RhAs2 (P21/c)
functional: ensemble Monte Carlo (on r2SCAN's valleys corrected by HSE06)
remark: still rising where the simulation ends
peak electron drift velocity: 0.35 10⁷ cm/s

tetragonal CuBS₂ (I-42d), bands: hse06, direction: fastest, kelvin: 300, field: 100, length: 50, screening: 0.039
functional: ensemble Monte Carlo (on r2SCAN's valleys corrected by HSE06, with an input set by hand)
remark: with an input chosen by hand
peak electron drift velocity: 1.69 10⁷ cm/s
field E at which electron vd reaches 90% of v_max: 80 kV/cm
electron drift velocity reduction from E_peak to 2E_peak: 17 %
v_drift (electrons, F = 100 kV/cm): 1.64 10⁷ cm/s
average energy per electron in an electric field of 100 kV/cm: 0.148 eV
transient electron drift velocity averaged over the initial 50 nm at 100 kV/cm: 1.55 10⁷ cm/s

tetragonal AlZn₂AgSe₄ (I-4), bands: hse06, direction: fastest, kelvin: 300, field: 100, length: 50
functional: ensemble Monte Carlo (on r2SCAN's valleys corrected by HSE06)
peak electron drift velocity: 1.86 10⁷ cm/s
field E at which electron vd reaches 90% of v_max: 27 kV/cm
threshold field Eth for peak electron velocity: 35 kV/cm
electron drift velocity reduction from E_peak to 2E_peak: 29 %
v_drift (electrons, F = 100 kV/cm): 1.08 10⁷ cm/s
average energy per electron in an electric field of 100 kV/cm: 0.978 eV

Li2ZrN2 (P-3m1)
functional: ensemble Monte Carlo (on r2SCAN's valleys corrected by HSE06)
peak electron drift velocity: 1.48 10⁷ cm/s
field E at which electron vd reaches 90% of v_max: 930 kV/cm
MC-simulated electron mobility μn along the applied field: 64 cm²/(V s)
average energy per electron in an electric field of 100 kV/cm: 0.045 eV
transient electron drift velocity averaged over the initial 50 nm at 100 kV/cm: 0.46 10⁷ cm/s
v_drift (electrons, F = 100 kV/cm): 0.47 10⁷ cm/s